Crystal, Space group, Functional, Result
Cs2PaCl6, Fm-3m, r2SCAN+rVV10 shifted to the HSE06 gap, n(0) 1.68; electronic part of the relative permittivity (εel) 2.82; index of refraction n for 589 nm light 1.70; Abbe's number 49; absorption threshold for vertical transitions at α = 1 μm⁻¹ 4.54 eV; calculated absorption edge offset above Eg 1.13 eV
V3W4Mo, P4/mmm, DFT-r2SCAN, zz component of the Mo electric-field-gradient tensor in its principal axis system 0.28 ×10²¹ V/m²; asymmetry parameter η of the Mo EFG tensor 0.00; Mo quadrupolar coupling magnitude 0.147 MHz; maximum molybdenum nuclear quadrupole resonance (NQR) frequency 0.044 MHz
ZrCuGeSb, P4/nmm, DFT-r2SCAN, electronic DOS at the Fermi energy 0.15 per eV per atom
In3SeBr7, P3m1, r2SCAN+rVV10, zz component of the In electric-field-gradient tensor in its principal axis system -2.88 ×10²¹ V/m²; asymmetry parameter η of the In EFG tensor 0.00; In quadrupolar coupling magnitude 53.8 MHz; maximum indium nuclear quadrupole resonance (NQR) frequency 8.97 MHz; zz component of the Se electric-field-gradient tensor in its principal axis system -6.26 ×10²¹ V/m²; asymmetry parameter η of the Se EFG tensor 0.00